First-principles data

Q: What does hybrid DFT (HSE06) give for a carbon–magnesium defect pair (C_B–Mg_B) in zinc-blende boron nitride (lowest-energy structure taken separately for each charge) (remark: not checked against measurements)?
A: The change in formation energy at a hydrostatic volume change of -1.5% (charge -2, Fermi level at the valence band top) is 532 meV, the change in formation energy at a hydrostatic volume change of +1.5% (charge -2, Fermi level at the valence band top) is -528 meV, the change in formation energy at +2% biaxial strain in the (001) plane in the most favourable orientation (charge -2, Fermi level at the valence band top) is -1586 meV, the change in formation energy at -1% strain under uniaxial stress along [110] in the most favourable orientation (charge -2, Fermi level at the valence band top) is 48 meV and the change in formation energy at +1% strain under uniaxial stress along [110] in the most favourable orientation (charge -2, Fermi level at the valence band top) is -469 meV.

Q: What does RPBE give for an N dangling bond (backed by three Al) near the interface of Al2O3 on Al0.25Ga0.75N(0001) (1.1 Å into the Al0.25Ga0.75N from interface 2, the N face, (000-1), of Al0.25Ga0.75N against Al2O3, total charge 0, reaction: N-H → bare N + H on a nearby anion) (remark: one path at one site in one model; not checked against measurements)?
A: The forward barrier is 1.37 eV, the reverse barrier is 0.24 eV and the reaction energy (final less initial state) is 1.13 eV.

Task: estimate the r2SCAN+rVV10 result for the reaction C2H5* + H* → C2H6(g) (recombinative desorption) at two bonded surface atoms (In-C2H5 and As-H) on otherwise unpassivated InAs(110) surface (A = 1.57 nm² per surface cell).
Answer: zero-point correction to the activation barrier -0.07 eV and zero-point correction to the reaction energy (to the separated products) 0.08 eV

Task: estimate the PBE0-D3(BJ)//ωB97X-D3(BJ) result for the gas-phase reaction SiF(OCH3)3 + HF → SiF2(OCH3)2 + CH3OH.
Answer: reaction enthalpy at 298 K -33.3 kJ/mol

Q: What does r2SCAN on r2SCAN+rVV10 geometries give for a surface O atom (bonded to 2 Ga, and to Si of the adsorbate; 0.1 Å above the adsorbate-free surface's top heavy atom; O-Ga 1.87 to 2.11 Å, O-adsorbate Si 1.64 Å) beside reacted SiH(NMe2)3 (split into C4H12N2Si (on Ga and O), H (on Ga) and C2H6N (on Ga)) on bare β-Ga2O3(010) (coverage 0.73 per nm²) (remark: the surface is metastable, as it has a lower form; other products may be lower)?
A: The Bader charge of O (ground state) is -1.48 e and the Bader charge of O (with the core hole, counting its charge) is -0.87 e.

Task: estimate the hybrid DFT (HSE06) result for a gold substitutional on zinc (Au_Zn) in ordered Mg0.5Zn0.5O [Pmc2_1] (alloy with an ordered atomic arrangement) (remark: spin-orbit coupling matters here, and is left out; less sure for a partly filled d or f shell; the host's gap may be too narrow).
Answer: transition level above valence band (+2/+1) 0.45 eV, transition level below conduction band (+2/+1) 3.42 eV, transition level above valence band (+1/0) 1.47 eV, transition level below conduction band (+1/0) 2.40 eV, transition level above valence band (0/-1) 2.15 eV and transition level below conduction band (0/-1) 1.72 eV

Q: What does rev-vdW-DF2 give for the reaction ZrCpCl3(g) + 11/2 SiHCl3(g) + 5/2 H2(g) → ZrSi2(s) + 7/2 SiCl4(g) + 5/2 C2H4(g) + 11/2 HCl(g) (remark: this method missed its lab check, putting depositions too far uphill)?
A: The electronic reaction energy is 5.31 eV, the reaction free energy with each gas at 1 bar (200 °C) is 4.04 eV, the reaction free energy with each gas at 1 bar (300 °C) is 3.73 eV and the reaction free energy with each gas at 1 bar (400 °C) is 3.43 eV.

Task: estimate the HSE06 on r2SCAN geometries result for substitutional B on the Si site at the Si-core 30° Shockley partial in SiC (silicon carbide) [F-43m] (Burgers vector 1/6⟨112⟩, line along ⟨110⟩, glide plane (111), core structure: glide set, with its core atoms paired along the line, one defect per 12.3 Å of line) (remark: not checked against measurements).
Answer: most stable charge state (at the core, Fermi level at mid-gap) 1 e, most stable charge state (in the bulk, Fermi level at mid-gap) -1 e, transition level above the bulk valence band (+1/0, at the core) 1.88 eV, transition level above the bulk valence band (0/-1, at the core) 1.89 eV and transition level above the bulk valence band (0/-1, in the bulk) 0.39 eV

Task: estimate the r2SCAN+rVV10 result for the etch step (*Ge)GeBr3 → *GeBr + GeBr2(g) (GeBr2 leaving) on Ge(111) surface with each topmost Ge atom bonded to one H atom (simulation cell of 1.25 nm²) (remark: its k-points omit Γ, so the gap may be too wide).
Answer: lowest unoccupied level of the slab (after the step, with any gaseous product gone, relative to vacuum) -3.49 eV

Q: What does ωB97M-V/SMD//B3LYP-D4 with no outer waters give for the aqueous equilibrium [Cu(H2O)6]²⁺ + C6H6NO6³⁻ ⇌ [Cu(C6H6NO6)(H2O)2]⁻ + 4 H2O (ligand, in any protonation state: nitrilotriacetate) (remark: this method missed its lab check; the method's mean absolute error on like measurements is 9.3 log units)?
A: The log10 of the binding constant at 25 °C is 34.5 and the standard Gibbs energy of reaction at 25 °C is -197.1 kJ/mol.

Q: What does G0W0@r2SCAN + r2SCAN relaxation energies give for Ta on Al's site in MgAl2O4 spinel [Fd-3m] (remark: spin-orbit coupling matters here, and is left out; less sure for a partly filled d or f shell; the host's gap may be too narrow; not converged with the cell's size; not checked against measurements)?
A: The transition level above valence band (+2/+1) is 4.81 eV.

Task: estimate the r2SCAN-D4/SMD//B3LYP-D4 result for the aqueous cleavage of the Zr-O bond of ZrF3-OSi(OH)3 (a cluster model of a silicate of Zr) by HF2⁻ (3 further explicit waters, etchant at 1 mol/L, a path on which the metal first binds the new group) (remark: this method missed its lab check; includes the metal's uptake of water; the metal may hold too few waters; forms with a further bridge, which can be much lower, were left out).
Answer: Gibbs energy of the fourth transition state relative to the separated reactants (Zr-O breaks, 25 °C) -97.8 kJ/mol and Gibbs energy of the product complex relative to the separated reactants (25 °C) -131.3 kJ/mol